* Sr2CoNbO6 (Fm-3m): DFT (PBEsol) (remark: doubtful) hole eff. mass (directional harmonic avg.) 2.915 m_e
* InPF6 (R-3, No. 148): DFT (PBEsol) hole eff. mass (directional harmonic avg.) 2.881 m_e
* Ca2TeCl2 (P-3m1, No. 164): rev-vdW-DF2 (remark: doubtful) hole eff. mass (directional harmonic avg.) 0.607 m_e
* C18H12N4 (P-1): BEEF-vdW (remark: doubtful) hole eff. mass (directional harmonic avg.) 0.842 m_e
* tetragonal BiOBr (P4/nmm), -4.5% biaxial strain in the (001) plane: mTASK (remark: doubtful) hole eff. mass (directional harmonic avg.) 1.355 m_e
* Tl2GeBr3Cl2I (Cm, No. 8): DFT (PBEsol) hole eff. mass (directional harmonic avg.) 0.942 m_e
* NaCaLaBr6 (P3, No. 143): DFT (PBEsol) (remark: doubtful) hole eff. mass (directional harmonic avg.) 0.838 m_e
* SrCu3InS4 (Ama2, No. 40): DFT (PBEsol) hole eff. mass (directional harmonic avg.) 0.737 m_e, median of the energy distribution of optical transitions 4.269 eV